Calculated properties

According to DFT (LDA), MgGa₂SiAs₄ (Ama2, no. 40) (remark: doubtful: it includes the strain energy of another functional's geometry) has an enthalpy of formation of -0.3 eV per atom.
According to rev-vdW-DF2, TiRu₄Ge₃ (I4/mmm, no. 139) has an enthalpy of formation of -0.4 eV per atom.
At the DFT (PBEsol) level, ScPtAg₂ (P4/mmm, no. 123) shows an enthalpy of formation of -0.5 eV per atom.
According to DFT (r2SCAN), GdCoGe₃ (I4mm, no. 107) has an enthalpy of formation of -0.5 eV per atom.
According to vdW-DF2, Ti2PBi (P63/mmc) has an enthalpy of formation of -0.6 eV per atom.
At the DFT (r2SCAN) level, orthorhombic perovskite MgTiO3 (Pnma) shows an enthalpy of formation of -3.2 eV per atom. In experiments on MgTiO3 (geikielite, rhombohedral, R-3), the formation enthalpy is -1573 kJ/mol, or -3.2601 eV/atom (298 K).
According to DFT (PBEsol), CoCu₄In₇ (Cmm2, no. 35) has an enthalpy of formation of 0.1 eV per atom.
At the OFR2 level, FeCo2Ni2Pt (Amm2) (Amm2 order with 50% unlike pairs) (remark: doubtful: it includes the strain energy of another functional's geometry) shows an enthalpy of formation of -0.1 eV per atom.
At the DFT (r2SCAN) level, MnCo₄Ni₄ (I4/mmm, no. 139) shows an enthalpy of formation of 0.0 eV per atom.
According to MACE-MPA-0 (machine-learned potential), WSnS4 (Cm) (remark: doubtful: it includes the strain energy of another functional's geometry) has an enthalpy of formation of -0.3 eV per atom.
At the MACE-MPA-0 (machine-learned potential) level, Hf2Pt3Cu3 (Pmmm) shows an enthalpy of formation of -0.6 eV per atom.
At the DFT (r2SCAN) level, Au₄Zn₄Ge (I4/mmm, no. 139) shows an enthalpy of formation of 0.0 eV per atom.
At the hybrid DFT (HSE06) level, TaNb₆MoC₄ (P3m1, no. 156) shows an enthalpy of formation of -0.6 eV per atom.
At the WC level, Sc₃CoIn (P6₃/mmc, no. 194) (remark: doubtful: it includes the strain energy of another functional's geometry) shows an enthalpy of formation of -0.4 eV per atom.
According to PET-OMAD-S (machine-learned potential), HgZn₄S₂Te₃ (Cm, no. 8) has an enthalpy of formation of -0.5 eV per atom.
At the DFT (PBEsol) level, C32H34N2O2S2 (P-1) (remark: doubtful: it includes the strain energy of another functional's geometry) shows an enthalpy of formation of -0.1 eV per atom.
According to DFT (LDA), Al3P2Sb (Immm) has an enthalpy of formation of -0.2 eV per atom.
According to r2SCAN+rVV10, AuPTe₂ (Pm, no. 6) (remark: doubtful: it includes the strain energy of another functional's geometry) has an enthalpy of formation of 0.1 eV per atom.
According to DFT (LDA), BaSiCl₆ (Fm-3m, no. 225) has an enthalpy of formation of -1.7 eV per atom.
At the PET-OMAD-S (machine-learned potential) level, HfNb₄ (C2/m, no. 12) shows an enthalpy of formation of 0.0 eV per atom.
At the hybrid DFT (HSE06) level, Zr₂CoPd₃Ge₃ (Amm2, no. 38) shows an enthalpy of formation of -0.6 eV per atom.
At the PET-OMat-S (machine-learned potential) level, Al₂Pt₃Cu₂ (R3m, no. 160) shows an enthalpy of formation of -0.4 eV per atom.
At the PBEsol+D3(BJ) level, antimony(III) selenide (P-3m1, no. 164) shows an enthalpy of formation of -0.3 eV per atom. In experiments on Sb2Se3 (Pnma), the formation enthalpy is -30.5 kcal/mol (298 K, high-temperature calorimetry).
According to hybrid DFT (HSE06), Ta5W3N6 (C2/m) has an enthalpy of formation of -0.7 eV per atom.